Relaxed structures from a DFT study of these cases:
- a 2-atom Nb cluster on monolayer 1T-PtSe2
- a single Nb adatom on monolayer 1T-PtSe2
- a 3-atom Nb cluster on monolayer 1T-PtSe2
- a 4-atom Nb cluster on monolayer 1T-PtSe2
- a 5-atom Nb cluster on monolayer 1T-PtSe2
- a 6-atom Nb cluster on monolayer 1T-PtSe2

They can include metastable forms and reference structures, such as a clean host or a free molecule. Learned potentials proposed many of the starting structures, and made any amorphous part.

A slab (Nb4Pt16Se32, net moment 2 μB), relaxed in r2SCAN+rVV10:
52
Lattice="14.7368 0 0 7.3684 12.7624 0 0 0 21.2" pbc="T T F"
Se 15.216 1.878 1.609
Se 20.339 11.573 1.814
Se 10.851 2.272 1.947
Se 14.713 8.521 1.948
Se 9.405 11.577 1.913
Se 12.826 11.632 1.925
Se 16.437 11.661 1.882
Se 3.773 2.117 2.043
Se 16.608 5.305 1.965
Se 12.773 5.47 1.951
Se 18.445 8.49 2
Se 11.022 8.6 1.979
Se 7.399 2.175 2.142
Se 5.569 5.308 2.134
Se 7.394 8.472 2.12
Se 9.195 5.316 2.234
Pt 12.852 3.283 3.002
Pt 7.516 12.672 3.097
Pt 18.341 12.723 3.072
Pt 1.882 3.158 3.259
Pt 14.712 6.401 3.253
Pt 12.886 9.568 3.307
Pt 16.541 9.567 3.271
Pt 11.103 12.728 3.335
Pt 14.696 12.742 3.317
Pt 18.409 6.381 3.356
Pt 5.525 9.569 3.351
Pt 9.242 9.57 3.401
Pt 5.536 3.191 3.462
Pt 7.359 6.392 3.514
Pt 11.025 6.444 3.452
Pt 9.217 3.212 3.606
Se 12.93 1.121 4.01
Se 14.668 4.195 4.451
Se 16.543 7.449 4.624
Se 14.721 10.615 4.616
Se 18.397 10.658 4.589
Se 5.534 1.025 4.718
Se 1.807 1.053 4.656
Se 3.625 4.267 4.71
Se 5.463 7.478 4.745
Se 12.935 7.471 4.657
Se 11.089 10.628 4.69
Se 7.301 10.73 4.74
Se 9.256 0.926 4.789
Se 9.206 7.498 4.821
Se 7.337 4.265 4.89
Se 10.908 4.476 5.264
Nb 12.83 2.805 5.898
Nb 11.57 0.182 5.95
Nb 14.183 0.44 6.006
Nb 10.386 2.365 6.535

A slab (Nb4Pt16Se32), relaxed in r2SCAN+rVV10:
52
Lattice="14.7368 0 0 7.3684 12.7624 0 0 0 21.2" pbc="T T F"
Se 7.355 8.863 1.775
Se 7.366 2.066 1.854
Se 3.532 2.081 1.961
Se 11.212 2.076 1.951
Se 5.554 5.343 1.987
Se 9.19 5.345 1.974
Se 11.05 8.493 2.017
Se 14.736 8.48 2.038
Se 18.425 8.491 2.031
Se 12.851 11.674 1.991
Se 16.615 11.672 1.996
Se 20.288 11.715 1.964
Se 9.199 11.757 1.954
Se 14.737 2.184 2.093
Se 12.888 5.301 2.088
Se 16.588 5.297 2.095
Pt 5.522 3.148 3.179
Pt 9.221 3.148 3.17
Pt 7.375 6.541 3.182
Pt 14.736 0.016 3.327
Pt 9.199 9.639 3.279
Pt 12.883 9.56 3.346
Pt 20.271 9.624 3.306
Pt 14.735 12.729 3.264
Pt 11.018 12.757 3.331
Pt 18.454 12.753 3.32
Pt 1.836 3.18 3.43
Pt 12.901 3.182 3.425
Pt 3.705 6.369 3.373
Pt 11.037 6.369 3.362
Pt 14.738 6.372 3.397
Pt 16.588 9.558 3.35
Se 5.577 1.069 4.632
Se 9.148 1.081 4.629
Se 5.549 7.468 4.649
Se 9.197 7.491 4.63
Se 14.735 10.642 4.648
Se 7.372 10.663 4.626
Se 1.833 1.033 4.703
Se 12.895 1.032 4.697
Se 7.373 3.915 4.661
Se 3.843 4.225 4.712
Se 10.892 4.226 4.703
Se 12.882 7.445 4.698
Se 16.591 7.444 4.704
Se 11.046 10.636 4.667
Se 18.419 10.637 4.68
Se 14.735 4.269 4.777
Nb 7.393 6.055 6
Nb 7.331 2.254 6.622
Nb 5.934 4.215 6.808
Nb 8.771 4.181 6.826

A slab (Nb4Pt16Se32, net moment 3 μB), relaxed in r2SCAN+rVV10:
52
Lattice="14.7368 0 0 7.3684 12.7624 0 0 0 21.2" pbc="T T F"
Se 7.922 1.774 1.549
Se 9.793 5.014 1.549
Se 11.316 1.975 1.912
Se 3.458 2.175 1.907
Se 11.084 8.498 1.907
Se 7.215 8.681 1.907
Se 9.166 11.724 1.91
Se 12.919 11.676 1.907
Se 14.713 2.125 2.033
Se 5.182 5.517 1.985
Se 20.252 11.718 2.035
Se 13.023 5.295 2.088
Se 16.662 11.599 2.088
Se 14.793 8.476 2.173
Se 16.6 5.382 2.302
Se 18.377 8.458 2.304
Pt 5.396 3.213 2.916
Pt 7.284 6.483 2.916
Pt 9.443 3.056 3.057
Pt 3.647 0.012 3.197
Pt 11.098 6.351 3.223
Pt 9.181 9.598 3.197
Pt 14.786 12.738 3.224
Pt 12.871 9.586 3.311
Pt 7.376 12.758 3.323
Pt 12.947 3.155 3.399
Pt 18.478 12.735 3.399
Pt 16.527 3.196 3.471
Pt 20.232 9.614 3.472
Pt 14.719 6.398 3.559
Pt 16.556 9.579 3.56
Se 7.386 4.245 3.761
Pt 18.367 6.412 3.773
Se 5.549 1.168 4.336
Se 9.132 7.373 4.336
Se 1.861 1 4.641
Se 7.434 10.651 4.642
Se 11.014 10.658 4.554
Se 12.937 1.039 4.73
Se 9.152 1.101 4.681
Se 10.991 4.286 4.68
Se 12.776 7.506 4.717
Se 14.624 10.707 4.717
Se 14.685 4.238 4.848
Se 18.409 10.688 4.849
Se 16.48 7.502 5.025
Se 3.406 4.224 5.278
Se 5.413 7.703 5.282
Nb 5.896 3.467 5.694
Nb 7.314 5.924 5.694
Nb 8.571 3.559 5.849
Nb 4.891 5.685 6.63

A slab (Nb4Pt16Se32, net moment 1.1 μB), relaxed in r2SCAN+rVV10:
52
Lattice="14.7368 0 0 7.3684 12.7624 0 0 0 21.2" pbc="T T F"
Se 15.247 1.859 1.607
Se 20.483 11.514 1.741
Se 10.812 2.283 1.93
Se 12.76 5.486 1.947
Se 14.702 8.525 1.943
Se 9.407 11.572 1.934
Se 16.4 11.689 1.886
Se 16.609 5.305 1.955
Se 18.441 8.485 1.967
Se 11.025 8.557 2.026
Se 12.806 11.64 1.957
Se 3.782 2.112 2.063
Se 5.577 5.3 2.146
Se 7.414 8.456 2.114
Se 7.382 2.163 2.171
Se 9.197 5.318 2.24
Pt 12.846 3.284 2.959
Pt 18.343 12.728 2.974
Pt 7.535 12.661 3.109
Pt 14.711 6.406 3.244
Pt 16.539 9.573 3.247
Pt 1.884 3.16 3.261
Pt 18.407 6.386 3.345
Pt 5.54 9.563 3.311
Pt 12.888 9.566 3.322
Pt 9.243 9.566 3.415
Pt 11.096 12.728 3.367
Pt 14.692 12.746 3.37
Pt 5.531 3.192 3.489
Pt 7.358 6.39 3.528
Pt 11.028 6.442 3.479
Pt 9.209 3.208 3.621
Se 12.906 1.103 3.935
Se 14.665 4.194 4.416
Se 18.41 10.698 4.491
Se 16.546 7.456 4.606
Se 14.732 10.6 4.63
Se 1.798 1.067 4.673
Se 3.614 4.285 4.718
Se 5.448 7.491 4.736
Se 12.955 7.472 4.674
Se 11.09 10.624 4.716
Se 7.298 10.709 4.736
Se 5.516 1.031 4.758
Se 9.195 7.5 4.839
Se 9.164 0.982 4.915
Se 7.333 4.27 4.912
Se 10.961 4.481 5.204
Nb 12.841 2.784 5.835
Nb 11.491 0.237 5.854
Nb 14.145 0.441 5.98
Nb 10.35 2.465 6.533

A slab (Nb4Pt16Se32, net moment 1.5 μB), relaxed in r2SCAN+rVV10:
52
Lattice="14.7368 0 0 7.3684 12.7624 0 0 0 21.2" pbc="T T F"
Se 7.294 2.178 1.886
Se 11.126 2.179 1.885
Se 9.21 5.459 1.931
Se 12.755 11.619 1.933
Se 16.578 11.601 1.853
Se 20.404 11.618 1.933
Se 5.515 5.327 2.048
Se 12.906 5.324 2.048
Se 7.386 8.517 1.994
Se 11.034 8.517 1.993
Se 9.211 11.682 1.993
Se 3.675 2.129 2.06
Se 14.745 2.13 2.061
Se 16.579 5.316 2.078
Se 14.736 8.499 2.051
Se 18.423 8.499 2.052
Pt 9.209 3.267 3.142
Pt 14.673 12.728 3.115
Pt 18.485 12.727 3.114
Pt 7.374 6.407 3.345
Pt 11.048 6.406 3.343
Pt 5.557 9.56 3.347
Pt 9.211 9.574 3.331
Pt 12.865 9.56 3.346
Pt 1.842 3.187 3.4
Pt 5.523 3.196 3.367
Pt 12.897 3.196 3.368
Pt 3.685 6.382 3.396
Pt 14.736 6.382 3.395
Pt 16.578 9.577 3.357
Pt 7.386 12.741 3.351
Pt 11.036 12.741 3.352
Se 9.212 1.029 4.322
Se 1.843 1.046 4.71
Se 5.602 1.054 4.71
Se 12.819 1.055 4.709
Se 7.419 4.205 4.685
Se 11 4.205 4.685
Se 3.693 4.251 4.722
Se 14.728 4.251 4.723
Se 5.539 7.449 4.705
Se 12.882 7.448 4.703
Se 9.211 7.454 4.672
Se 16.578 7.463 4.718
Se 7.385 10.625 4.674
Se 11.039 10.625 4.674
Se 14.749 10.719 4.674
Se 18.407 10.719 4.673
Nb 7.689 0.199 6.111
Nb 10.736 0.195 6.11
Nb 9.209 2.762 6.119
Nb 9.215 1.082 7.916

A slab (Nb4Pt16Se32), relaxed in r2SCAN+rVV10:
52
Lattice="14.7368 0 0 7.3684 12.7624 0 0 0 21.2" pbc="T T F"
Se 11.408 1.863 1.411
Se 7.108 1.931 1.659
Se 9.271 11.61 1.656
Se 12.83 11.651 1.691
Se 3.69 2.211 1.835
Se 10.943 8.473 1.792
Se 16.433 11.525 1.761
Se 20.223 11.737 1.778
Se 14.878 2.278 1.894
Se 8.82 4.958 1.92
Se 7.316 8.474 1.869
Se 5.543 5.37 2.023
Se 18.391 8.504 1.972
Se 16.642 5.408 2.107
Se 14.718 8.349 2.098
Se 13.019 5.608 2.151
Nb 11.124 4.053 2.788
Pt 0.06 0.032 2.923
Pt 11.015 12.749 3.034
Pt 18.32 12.746 3.008
Pt 12.765 9.511 3.087
Pt 9.151 9.622 3.111
Pt 14.582 12.616 3.062
Pt 5.543 3.168 3.224
Pt 20.24 9.653 3.181
Pt 8.66 2.903 3.308
Pt 1.949 3.225 3.325
Pt 16.556 9.57 3.292
Pt 12.914 1.915 3.399
Pt 3.761 6.444 3.396
Pt 7.327 6.466 3.375
Pt 11.432 6.883 3.614
Pt 14.94 6.387 3.66
Se 1.833 0.988 4.409
Se 5.449 0.991 4.438
Se 11.002 10.668 4.387
Se 7.343 10.798 4.398
Se 14.571 10.544 4.495
Se 18.425 10.767 4.5
Se 9.027 0.743 4.585
Nb 9.521 5.128 4.646
Se 3.826 4.247 4.67
Se 5.568 7.634 4.655
Se 9.238 7.675 4.742
Nb 12.842 4.597 4.791
Se 16.77 7.588 4.792
Nb 10.848 2.378 4.887
Se 7.051 4.566 5.011
Se 15.385 4.409 5.076
Se 13.221 7.061 5.382
Se 13.194 2.164 5.833
Se 10.809 4.374 6.641

A slab (Nb4Pt16Se32, net moment 3 μB), relaxed in PBEsol:
52
Lattice="14.8016 0 0 7.4008 12.8186 0 0 0 21.2933" pbc="T T F"
Se 7.947 1.773 1.608
Se 9.839 5.049 1.607
Se 3.454 2.172 1.933
Se 7.247 8.742 1.933
Se 11.375 1.978 1.971
Se 5.193 5.548 1.978
Se 11.137 8.542 1.965
Se 12.972 11.721 1.965
Se 9.203 11.778 1.955
Se 14.772 2.136 2.086
Se 20.338 11.775 2.087
Se 13.065 5.308 2.153
Se 14.861 8.512 2.231
Se 16.737 11.669 2.154
Se 16.669 5.4 2.337
Se 18.46 8.501 2.338
Pt 5.419 3.221 2.872
Pt 7.321 6.516 2.873
Pt 9.486 3.069 3.086
Pt 3.661 0.012 3.214
Pt 9.221 9.642 3.214
Pt 0.001 -0.001 3.344
Pt 11.144 6.385 3.262
Pt 12.929 9.627 3.339
Pt 14.844 12.794 3.262
Pt 12.998 3.171 3.445
Pt 18.555 12.795 3.445
Pt 16.594 3.205 3.484
Pt 20.323 9.664 3.485
Pt 14.787 6.423 3.585
Pt 16.633 9.619 3.586
Se 7.41 4.268 3.697
Pt 18.466 6.43 3.774
Se 5.569 1.196 4.309
Se 9.15 7.398 4.309
Se 11.058 10.707 4.546
Se 1.867 1.002 4.632
Se 7.467 10.701 4.632
Se 12.998 1.042 4.742
Se 9.172 1.134 4.692
Se 11.004 4.308 4.692
Se 12.84 7.536 4.716
Se 14.695 10.749 4.716
Se 14.759 4.259 4.848
Se 18.493 10.726 4.849
Se 16.576 7.521 5.012
Se 3.47 4.218 5.183
Se 5.483 7.706 5.184
Nb 5.931 3.486 5.627
Nb 7.347 5.939 5.627
Nb 8.599 3.58 5.78
Nb 4.91 5.711 6.519

A slab (Nb4Pt16Se32, net moment 2.9 μB), relaxed in rev-vdW-DF2:
52
Lattice="14.8747 0 0 7.4374 12.8819 0 0 0 21.3984" pbc="T T F"
Se 8.004 1.778 1.575
Se 9.899 5.062 1.576
Se 11.437 1.985 1.942
Se 3.479 2.188 1.921
Se 11.191 8.58 1.937
Se 7.283 8.775 1.921
Se 9.249 11.836 1.933
Se 13.04 11.782 1.937
Se 5.215 5.577 1.997
Se 14.843 2.141 2.06
Se 13.139 5.338 2.131
Se 16.822 11.716 2.131
Se 20.442 11.838 2.061
Se 14.934 8.554 2.215
Se 16.753 5.431 2.34
Se 18.548 8.54 2.341
Pt 5.434 3.244 2.919
Pt 7.345 6.554 2.92
Pt 9.54 3.08 3.085
Pt 3.678 0.011 3.223
Pt 9.267 9.691 3.223
Pt 11.201 6.412 3.262
Pt 12.991 9.675 3.345
Pt 14.922 12.857 3.263
Pt 13.069 3.182 3.446
Pt 7.442 12.879 3.355
Pt 18.653 12.855 3.446
Pt 16.679 3.222 3.5
Pt 20.424 9.709 3.501
Pt 14.856 6.457 3.603
Pt 16.711 9.669 3.603
Se 7.454 4.285 3.741
Pt 18.546 6.468 3.818
Se 5.598 1.185 4.358
Se 9.21 7.441 4.358
Se 11.114 10.759 4.585
Se 1.878 1.008 4.673
Se 9.223 1.129 4.733
Se 11.071 4.331 4.733
Se 7.504 10.752 4.674
Se 13.061 1.047 4.775
Se 12.895 7.578 4.758
Se 14.759 10.808 4.758
Se 14.829 4.276 4.89
Se 18.586 10.783 4.891
Se 16.639 7.569 5.069
Se 3.467 4.265 5.3
Se 5.479 7.747 5.3
Nb 5.957 3.502 5.689
Nb 7.383 5.972 5.69
Nb 8.646 3.595 5.836
Nb 4.982 5.712 6.665

A slab (Nb4Pt16Se32, net moment 0.9 μB), relaxed in PBEsol:
52
Lattice="14.8016 0 0 7.4008 12.8186 0 0 0 21.2933" pbc="T T F"
Se 7.302 2.192 1.892
Se 11.201 2.192 1.892
Se 16.651 11.636 1.895
Se 9.251 5.51 1.976
Se 7.424 8.559 2.05
Se 9.252 11.715 2.04
Se 12.802 11.663 1.972
Se 20.501 11.663 1.971
Se 3.687 2.14 2.105
Se 14.814 2.141 2.105
Se 16.652 5.344 2.138
Se 5.541 5.356 2.107
Se 12.96 5.355 2.108
Se 14.797 8.534 2.112
Se 18.506 8.534 2.112
Se 11.079 8.559 2.051
Pt 9.251 3.289 3.101
Pt 14.724 12.776 3.103
Pt 18.581 12.775 3.102
Pt 1.85 3.203 3.422
Pt 5.547 3.206 3.379
Pt 12.954 3.206 3.38
Pt 3.702 6.411 3.428
Pt 7.406 6.439 3.375
Pt 11.096 6.439 3.375
Pt 14.8 6.411 3.428
Pt 5.58 9.604 3.374
Pt 9.251 9.613 3.363
Pt 12.922 9.604 3.376
Pt 16.652 9.614 3.387
Pt 7.425 12.799 3.367
Pt 11.078 12.799 3.368
Se 9.253 1.065 4.244
Se 5.646 1.046 4.659
Se 12.856 1.045 4.66
Se 1.85 1.052 4.696
Se 7.469 4.199 4.655
Se 11.033 4.198 4.657
Se 3.714 4.264 4.715
Se 14.788 4.264 4.716
Se 5.564 7.485 4.704
Se 9.251 7.49 4.678
Se 12.938 7.485 4.705
Se 16.652 7.493 4.72
Se 7.414 10.678 4.672
Se 11.088 10.678 4.673
Se 14.825 10.78 4.663
Se 18.479 10.779 4.662
Nb 7.754 0.217 6.031
Nb 10.751 0.213 6.031
Nb 9.25 2.782 6.04
Nb 9.256 1.066 7.824

A slab (Nb4Pt16Se32), relaxed in rev-vdW-DF2:
52
Lattice="14.8747 0 0 7.4374 12.8819 0 0 0 21.3984" pbc="T T F"
Se 7.346 2.196 1.91
Se 11.248 2.197 1.91
Se 9.297 5.545 1.944
Se 12.86 11.719 1.942
Se 16.733 11.706 1.912
Se 20.608 11.719 1.941
Se 7.457 8.6 2.015
Se 11.137 8.6 2.016
Se 9.297 11.781 2.01
Se 3.708 2.154 2.088
Se 14.886 2.154 2.088
Se 5.566 5.376 2.088
Se 13.027 5.375 2.089
Se 16.734 5.368 2.121
Se 14.875 8.575 2.091
Se 18.593 8.575 2.091
Pt 9.297 3.337 3.141
Pt 14.77 12.823 3.146
Pt 18.699 12.823 3.144
Pt 1.859 3.218 3.438
Pt 5.571 3.224 3.403
Pt 13.022 3.224 3.403
Pt 3.72 6.442 3.44
Pt 14.873 6.442 3.44
Pt 7.443 6.473 3.377
Pt 11.15 6.473 3.378
Pt 5.609 9.651 3.377
Pt 9.297 9.661 3.357
Pt 12.985 9.652 3.378
Pt 16.734 9.656 3.407
Pt 7.462 12.861 3.374
Pt 11.132 12.861 3.374
Se 9.299 1.077 4.292
Se 1.859 1.053 4.739
Se 5.65 1.053 4.726
Se 12.943 1.053 4.727
Se 7.491 4.24 4.723
Se 11.102 4.239 4.724
Se 5.595 7.524 4.742
Se 9.296 7.533 4.707
Se 12.998 7.524 4.743
Se 7.454 10.727 4.705
Se 11.139 10.727 4.706
Se 14.891 10.809 4.728
Se 18.577 10.808 4.726
Se 3.727 4.288 4.766
Se 14.866 4.288 4.766
Se 16.734 7.524 4.767
Nb 7.806 0.221 6.105
Nb 10.791 0.217 6.105
Nb 9.295 2.796 6.111
Nb 9.302 1.077 7.93

A slab (Nb5Pt16Se32, net moment 1 μB), relaxed in r2SCAN+rVV10:
53
Lattice="14.7368 0 0 7.3684 12.7624 0 0 0 21.2" pbc="T T F"
Se 14.486 1.998 1.809
Se 3.645 2.214 1.911
Se 9.101 11.626 1.869
Se 16.698 11.565 1.896
Se 20.24 11.623 1.883
Se 7.407 2.087 1.961
Se 11.014 2.106 2.003
Se 9.231 5.301 2.041
Se 5.536 5.461 1.997
Se 7.38 8.5 1.995
Se 11.09 8.501 2.023
Se 18.398 8.506 2
Se 12.945 11.694 1.971
Se 12.94 5.308 2.06
Se 16.658 5.318 2.145
Se 14.748 8.469 2.101
Pt 11.016 12.735 3.144
Pt 16.493 3.08 3.198
Pt 5.506 3.29 3.241
Pt 22.035 12.714 3.237
Pt 12.863 3.142 3.328
Pt 5.526 9.573 3.293
Pt 9.212 9.573 3.299
Pt 14.813 12.742 3.252
Pt 18.421 12.708 3.267
Pt 9.203 3.184 3.357
Pt 7.399 6.422 3.366
Pt 11.078 6.378 3.361
Pt 14.773 6.362 3.436
Pt 3.733 6.465 3.437
Pt 12.898 9.58 3.366
Pt 16.59 9.56 3.372
Se 1.82 0.983 4.616
Se 12.866 1.007 4.61
Se 5.205 1.246 4.553
Se 7.367 10.632 4.612
Se 18.447 10.632 4.642
Se 11.039 10.698 4.601
Se 9.175 1.058 4.733
Se 14.763 4.145 4.691
Se 7.368 4.217 4.663
Se 11.056 4.248 4.693
Se 12.893 7.45 4.708
Se 5.61 7.534 4.718
Se 9.251 7.471 4.685
Se 14.721 10.709 4.713
Se 16.593 7.457 4.769
Se 4.009 4.55 5.005
Nb 2.239 3.163 5.935
Nb 6.961 0.425 6.074
Nb 4.062 1.312 6.749
Nb 6.681 2.664 6.735
Nb 4.413 3.606 7.385

A slab (Nb5Pt16Se32, net moment 1 μB), relaxed in r2SCAN+rVV10:
53
Lattice="14.7368 0 0 7.3684 12.7624 0 0 0 21.2" pbc="T T F"
Se 5.447 5.581 1.796
Se 7.284 8.578 1.8
Se 8.947 11.617 1.792
Se 9.249 5.301 1.858
Se 11.083 8.489 1.874
Se 7.322 2.125 2.032
Se 11.081 2.087 2.03
Se 12.964 5.284 1.993
Se 18.36 8.504 2.017
Se 16.681 11.631 1.993
Se 12.877 11.73 2.033
Se 20.246 11.738 1.992
Se 14.791 2.103 2.096
Se 16.629 5.284 2.12
Se 14.789 8.507 2.058
Se 3.727 2.117 2.168
Pt 7.366 6.462 3.125
Pt 9.143 9.535 3.146
Pt 11.07 6.37 3.229
Pt 9.244 3.202 3.272
Pt 5.541 3.354 3.31
Pt 12.897 9.538 3.289
Pt 20.239 9.588 3.263
Pt 10.947 12.687 3.313
Pt 14.756 12.745 3.304
Pt 12.925 3.175 3.358
Pt 3.706 6.415 3.386
Pt 14.763 6.365 3.376
Pt 16.584 9.577 3.423
Pt 7.347 12.728 3.361
Pt 18.427 12.75 3.387
Pt 1.876 3.17 3.459
Se 7.517 4.419 4.538
Se 9.205 7.44 4.503
Se 10.974 10.437 4.541
Se 11.064 4.279 4.606
Se 12.869 7.42 4.622
Se 5.602 7.478 4.577
Se 7.373 10.566 4.579
Se 9.112 1.139 4.743
Se 12.898 1.061 4.723
Se 14.737 4.248 4.719
Se 18.453 10.625 4.702
Se 1.833 1 4.826
Se 16.58 7.437 4.757
Se 14.62 10.681 4.754
Se 5.643 0.992 4.921
Se 3.739 4.266 4.864
Nb 5.905 3.301 6.144
Nb 11.141 12.406 6.168
Nb 7.287 1.411 6.944
Nb 13.482 12.111 6.931
Nb 4.429 1.697 7.248

A slab (Nb5Pt16Se32, net moment 0.9 μB), relaxed in r2SCAN+rVV10:
53
Lattice="14.7368 0 0 7.3684 12.7624 0 0 0 21.2" pbc="T T F"
Se 14.478 2.002 1.812
Se 3.64 2.226 1.92
Se 9.089 11.627 1.854
Se 16.724 11.567 1.872
Se 20.22 11.636 1.878
Se 7.411 2.086 1.974
Se 11.01 2.107 2.019
Se 5.535 5.454 2.018
Se 7.388 8.481 1.991
Se 11.088 8.495 2.012
Se 18.403 8.493 1.99
Se 12.946 11.703 1.961
Se 9.227 5.3 2.054
Se 12.937 5.305 2.065
Se 14.754 8.461 2.078
Se 16.66 5.309 2.153
Pt 11.015 12.739 3.132
Pt 16.488 3.082 3.213
Pt 14.82 12.734 3.249
Pt 22.029 12.717 3.235
Pt 12.862 3.144 3.339
Pt 5.502 3.285 3.258
Pt 5.53 9.571 3.276
Pt 9.213 9.572 3.289
Pt 12.903 9.579 3.343
Pt 16.604 9.554 3.346
Pt 18.421 12.711 3.281
Pt 9.2 3.181 3.373
Pt 7.398 6.425 3.379
Pt 11.076 6.378 3.364
Pt 14.772 6.365 3.432
Pt 3.735 6.466 3.443
Se 1.82 0.977 4.613
Se 12.871 1.009 4.623
Se 5.188 1.249 4.561
Se 7.366 10.631 4.601
Se 18.452 10.624 4.631
Se 11.043 10.698 4.577
Se 9.164 1.045 4.745
Se 7.371 4.225 4.675
Se 14.762 4.157 4.701
Se 11.057 4.252 4.707
Se 5.61 7.546 4.718
Se 9.255 7.479 4.689
Se 12.894 7.459 4.698
Se 14.74 10.691 4.681
Se 16.591 7.467 4.759
Se 4 4.559 5.043
Nb 2.23 3.157 5.951
Nb 6.942 0.398 6.07
Nb 6.675 2.643 6.721
Nb 4.051 1.3 6.755
Nb 4.412 3.585 7.402

A slab (Nb5Pt16Se32, net moment 1 μB), relaxed in r2SCAN+rVV10:
53
Lattice="14.7368 0 0 7.3684 12.7624 0 0 0 21.2" pbc="T T F"
Se 20.691 11.32 1.331
Se 5.61 4.976 1.548
Se 16.583 11.406 1.543
Se 14.839 1.88 1.64
Se 16.575 5.017 1.594
Se 18.691 8.27 1.628
Se 12.869 11.352 1.591
Se 3.695 1.724 1.665
Se 14.944 8.227 1.689
Se 7.656 1.992 1.794
Se 11.288 8.203 1.896
Se 12.978 5.109 2.044
Se 11.114 2 2.112
Se 9.355 10.975 2.118
Pt 18.697 12.359 2.349
Se 9.784 4.925 2.398
Se 7.854 7.697 2.598
Pt 3.798 6.104 2.806
Pt 7.58 12.546 2.807
Pt 5.573 2.864 2.883
Pt 16.812 9.331 2.853
Pt 14.854 12.519 2.934
Pt 1.952 2.942 2.984
Pt 14.982 6.176 3.107
Pt 13.203 9.357 3.056
Pt 19.801 9.869 3.147
Pt 11.168 12.41 3.098
Pt 13.065 3.011 3.324
Pt 11.418 6.407 3.632
Pt 8.092 3.672 3.711
Pt 9.743 8.954 3.658
Pt 6.223 5.66 3.8
Nb 9.399 1.113 3.906
Se 3.841 4.029 4.229
Se 1.899 0.813 4.316
Se 5.666 0.822 4.283
Se 16.918 7.268 4.262
Se 15.055 10.453 4.268
Se 14.999 4.057 4.448
Nb 10.746 3.749 4.467
Nb 8.725 6.298 4.624
Se 13.417 7.428 4.6
Se 11.531 10.417 4.572
Se 6.752 11.08 4.65
Nb 6.838 8.363 4.779
Nb 19.013 11.911 4.755
Se 12.233 1.625 5.257
Se 19.122 9.243 5.484
Se 8.84 2.692 5.818
Se 16.935 12.188 5.941
Se 10.934 5.655 6.014
Se 8.995 8.585 6.003
Se 6.636 6.21 6.148

A slab (Nb5Pt16Se32, net moment 1 μB), relaxed in r2SCAN+rVV10:
53
Lattice="14.7368 0 0 7.3684 12.7624 0 0 0 21.2" pbc="T T F"
Se 16.784 11.537 1.847
Se 9.132 11.633 1.835
Se 11.129 2.108 1.911
Se 5.496 5.575 1.88
Se 7.345 8.459 1.923
Se 20.254 11.674 1.88
Se 3.717 2.145 2.038
Se 7.345 2.127 2.038
Se 14.778 2.141 1.977
Se 9.212 5.378 1.977
Se 12.929 5.352 2.018
Se 11.105 8.538 2.024
Se 18.399 8.472 1.993
Se 16.596 5.327 2.088
Se 14.728 8.554 2.115
Se 12.943 11.737 2.075
Pt 5.521 9.554 3.248
Pt 10.919 12.695 3.205
Pt 18.492 12.726 3.241
Pt 22.077 12.728 3.229
Pt 7.485 0.013 3.284
Pt 9.264 3.217 3.261
Pt 12.926 3.195 3.295
Pt 5.555 3.271 3.285
Pt 7.359 6.415 3.32
Pt 11.069 6.406 3.331
Pt 9.161 9.54 3.257
Pt 1.86 3.186 3.372
Pt 14.747 6.399 3.398
Pt 18.427 6.412 3.386
Pt 12.898 9.614 3.431
Pt 16.609 9.577 3.382
Se 9.359 1.099 4.597
Se 12.925 1.054 4.598
Se 11.082 4.258 4.605
Se 9.21 7.457 4.649
Se 7.336 10.617 4.562
Se 18.474 10.648 4.625
Se 1.755 1.02 4.658
Se 7.412 4.246 4.687
Se 14.737 4.242 4.681
Se 5.543 7.472 4.666
Se 12.887 7.455 4.715
Se 10.956 10.608 4.693
Se 3.735 4.239 4.761
Se 16.58 7.46 4.755
Se 14.748 10.758 4.84
Se 4.895 0.722 4.997
Nb 7.193 0.57 5.922
Nb 5.726 2.765 6.02
Nb 12.436 11.606 6.775
Nb 3.497 0.705 7.102
Nb 5.715 0.957 8.152

A slab (Nb5Pt16Se32), relaxed in r2SCAN+rVV10:
53
Lattice="14.7368 0 0 7.3684 12.7624 0 0 0 21.2" pbc="T T F"
Se 9.137 11.62 1.841
Se 16.772 11.553 1.833
Se 11.113 2.142 1.923
Se 5.507 5.543 1.878
Se 7.354 8.462 1.893
Se 20.257 11.679 1.859
Se 14.773 2.143 1.976
Se 9.222 5.357 1.999
Se 12.931 5.356 2.023
Se 11.099 8.521 2.019
Se 18.401 8.469 1.97
Se 3.728 2.146 2.06
Se 7.344 2.13 2.056
Se 16.596 5.327 2.077
Se 14.728 8.559 2.108
Se 12.931 11.758 2.096
Pt 5.525 9.549 3.227
Pt 10.908 12.7 3.227
Pt 18.493 12.734 3.221
Pt 22.075 12.725 3.222
Pt 7.472 0.023 3.304
Pt 9.268 3.209 3.294
Pt 12.928 3.199 3.3
Pt 5.559 3.274 3.312
Pt 7.364 6.417 3.317
Pt 11.072 6.401 3.342
Pt 9.165 9.528 3.26
Pt 1.858 3.187 3.373
Pt 14.75 6.404 3.393
Pt 18.43 6.418 3.367
Pt 12.893 9.614 3.425
Pt 16.624 9.577 3.361
Se 9.369 1.081 4.591
Se 12.923 1.05 4.592
Se 11.098 4.261 4.633
Se 5.545 7.479 4.643
Se 7.331 10.613 4.552
Se 18.491 10.652 4.601
Se 1.734 1.016 4.654
Se 7.424 4.235 4.687
Se 14.739 4.247 4.677
Se 3.734 4.254 4.742
Se 9.208 7.455 4.653
Se 12.89 7.459 4.711
Se 16.589 7.467 4.735
Se 10.962 10.598 4.705
Se 14.754 10.759 4.815
Se 4.821 0.709 5.079
Nb 7.176 0.63 5.916
Nb 5.723 2.754 6.04
Nb 12.531 11.551 6.785
Nb 3.498 0.554 7.206
Nb 5.709 0.906 8.178
